Computed values

Crystal & System & Functional & Remark & Result \\
\hline
a free-standing (101) film of 7 cation layers cut from polar orthorhombic (Pca21) Hf0.5Zr0.5O2 & polar axis c, Hf and Zr in alternate planes, bare & r²SCAN+rVV10 & not checked against measurements & layer-averaged bond length for cation layer 1 (layer 1 at the positive polar face) 2.063 angstrom; layer-averaged bond length for cation layer 2 (layer 1 at the positive polar face) 2.128 angstrom; layer-averaged bond length for cation layer 3 (layer 1 at the positive polar face) 2.131 angstrom; layer-averaged bond length for cation layer 4 (layer 1 at the positive polar face) 2.123 angstrom; layer-averaged bond length for cation layer 5 (layer 1 at the positive polar face) 2.135 angstrom; layer-averaged bond length for cation layer 6 (layer 1 at the positive polar face) 2.108 angstrom \\
a free-standing (101) film of 5 cation layers cut from tetragonal (P42/nmc) ZrO2 & indexed on a 3.6 × 3.6 × 5.2 Å cell, with 4 × (O replaced by 2 F) on each face per 45 Å² cell & r²SCAN+rVV10 & not checked against measurements; it may have no barrier to the lower form; only metastable & layer-averaged bond length for cation layer 1 (layer 1 outermost, both faces averaged) 2.135 angstrom; layer-averaged bond length for cation layer 2 (layer 1 outermost, both faces averaged) 2.125 angstrom; layer-averaged bond length for cation layer 3 (layer 1 outermost, both faces averaged) 2.143 angstrom \\
3-cation-layer rutile (P42/mnm) SnO$_2$(001) slab in vacuum & without adsorbed species & r²SCAN+rVV10 & not checked against measurements & layer-averaged bond length for cation layer 1 (layer 1 outermost, both faces averaged) 1.984 angstrom; layer-averaged bond length for cation layer 2 (layer 1 outermost, both faces averaged) 2.099 angstrom \\
a free-standing (0001) film of 2 cation layers cut from wurtzite (P63mc) GaN & 2×2 cell, with 3 × (OH⁻ added on the positive face and H⁺ added on the negative face) per 35 Å² cell & r²SCAN+rVV10 & not checked against measurements & layer-averaged bond length for cation layer 1 (layer 1 at the positive polar face) 1.942 angstrom; layer-averaged bond length for cation layer 2 (layer 1 at the positive polar face) 1.940 angstrom \\
freestanding (010)-oriented HfO$_2$ thin film 6 cation layers thick, cut from the ferroelectric orthorhombic Pca2_1 phase & polar axis ∥ c, uncapped, with in-plane lattice relaxation, areas quoted as cut & r²SCAN+rVV10 & not checked against measurements & layer-averaged bond length for cation layer 1 (layer 1 outermost, both faces averaged) 2.075 angstrom; layer-averaged bond length for cation layer 2 (layer 1 outermost, both faces averaged) 2.129 angstrom; layer-averaged bond length for cation layer 3 (layer 1 outermost, both faces averaged) 2.137 angstrom \\
unsupported (100) thin film of brookite-phase TiO$_2$ with 8 cation layers & indices based on a 9.2 × 5.4 × 5.1 Å unit cell, bare surfaces & r²SCAN+rVV10 & not checked against measurements & layer-averaged bond length for cation layer 1 (layer 1 outermost, both faces averaged) 1.852 angstrom; layer-averaged bond length for cation layer 2 (layer 1 outermost, both faces averaged) 1.940 angstrom; layer-averaged bond length for cation layer 3 (layer 1 outermost, both faces averaged) 1.943 angstrom; layer-averaged bond length for cation layer 4 (layer 1 outermost, both faces averaged) 1.943 angstrom \\
a free-standing (0001) film of 10 cation layers cut from wurtzite (P63mc) AlN & 2×2 cell, with 1 × (N³⁻ added on the positive face and N³⁻ taken off on the negative face) per 33 Å² cell & r²SCAN+rVV10 & not checked against measurements & layer-averaged bond length for cation layer 1 (layer 1 at the positive polar face) 1.898 angstrom; layer-averaged bond length for cation layer 2 (layer 1 at the positive polar face) 1.890 angstrom; layer-averaged bond length for cation layer 3 (layer 1 at the positive polar face) 1.887 angstrom; layer-averaged bond length for cation layer 4 (layer 1 at the positive polar face) 1.887 angstrom; layer-averaged bond length for cation layer 5 (layer 1 at the positive polar face) 1.887 angstrom; layer-averaged bond length for cation layer 6 (layer 1 at the positive polar face) 1.887 angstrom \\
free-standing (0001)-cut membrane of corundum-structured Al$_2$O$_3$ (R-3c) comprising 8 cationic layers & both surfaces with 1 × (2 Cl in place of one O) per 20 Å² cell each, indexed to a 4.8 Å × 4.8 Å × 13.0 Å cell & r²SCAN+rVV10 & not checked against measurements & layer-averaged bond length for cation layer 1 (layer 1 outermost, both faces averaged) 1.935 angstrom; layer-averaged bond length for cation layer 2 (layer 1 outermost, both faces averaged) 1.896 angstrom; layer-averaged bond length for cation layer 3 (layer 1 outermost, both faces averaged) 1.897 angstrom; layer-averaged bond length for cation layer 4 (layer 1 outermost, both faces averaged) 1.898 angstrom \\